Si(CH$_{3}$)$_{2}$ adsorbed on the Ru (0001) facet was studied in r²SCAN+rVV10//rev-vdW-DF2 (remark: the same calculation in rev-vdW-DF2 missed its lab check), where its formation energy referenced to gas-phase CH$_{4}$, SiH$_{4}$ and H$_{2}$ equals -1.20 eV.
An inhibitor layer of aniline (bound by aniline + OH* → C6H6N* + H2O) on model ruthenium native oxide, disordered RuO$_{2}$ on Ru(0001), OH density 3.8 per nm² (1.57 nm² cell) was studied in rev-vdW-DF2//r²SCAN+rVV10 (remark: r2SCAN+rVV10 missed its lab check on layers' densities and losses; its electronic state is in doubt; one patch of a glass that a learned potential made; sensitive to the site), where its saturation coverage, until sites run out or further molecules gain over 0.6 eV less than the first equals 3.8 molecules per nm².
Within r²SCAN-D4//PBE0-D3(BJ), the gas-phase reaction Hf(NMe2)3(O2CH) → Hf(NMe2)3 + O2CH (remark: not checked against measurements; the functionals disagree widely) is found to have a DH_298 (bond dissociation enthalpy) of 522.8 kJ mol⁻¹.
Within scalar-relativistic r²SCAN, a free pair of neutral lanthanum and tungsten atoms (lowest electronic state found, spin-unrestricted) is found to have a number of excess majority-spin electrons at a distance of 1.5 Å of 1, a number of excess majority-spin electrons at a distance of 1.6 Å of 1 and a number of excess majority-spin electrons at a distance of 2.2 Å of 3.
interstitial O in non-crystalline In-Ga oxide of metal ratio In:Ga = 1:5 (at a site where it rests at charge 0 as a peroxide ion, with O bonded to Ga at 1.94 Å, Ga at 1.95 Å, and O bonded to Ga at 1.94 Å, Fermi level at the conduction band minimum, against ½O2) was studied in HISS (remark: a learned potential made the glass; not checked against measurements, and a related check on crystals missed; one site in one model; includes a lasting rearrangement of the glass), where its E$_{f}$ (q = -2) equals -2.03 eV.
Within CCSD(T) with measured sublimation enthalpies and rev-vdW-DF2's formation energy of the solid, the reaction TaBr5(g) + 9/2 SiH3N(CH3)2(g) → TaSi2(s) + 9/2 CH3NCH2(g) + 5/2 SiBr2(g) + 9 H2(g) is found to have a Δ$_{r}$H(298 K) of 7.63 eV.
Within DD-r²SCAN, interstitial N in beta-Si3N4 in P63/m (net spin 1 μB at charge 0 and 0 μB at charge -1, in a metastable form at charge 0) (remark: from an extrapolated curve; such barriers missed their lab check, and real ones can be far lower) is found to have a classical barrier for hole capture at charge state -1 (configuration-coordinate diagram) of 0.17 eV.
Within HSE06 ΔSCF on r²SCAN+rVV10 geometries, a Si atom (bonded to 3 H and N) of intact adsorbed SiH3(NEt2) on amorphous Al2O3 with 7.2 OH per nm² (coverage 0.90 per nm²) (remark: not checked against measurements; one small patch, and a learned potential made the glass; the surface is metastable, as it has a lower form) is found to have a core-level Si 2p3/2 binding-energy shift (relative to Si bonded to 3 H and N in gaseous SiH3(NEt2)) of 0.26 eV.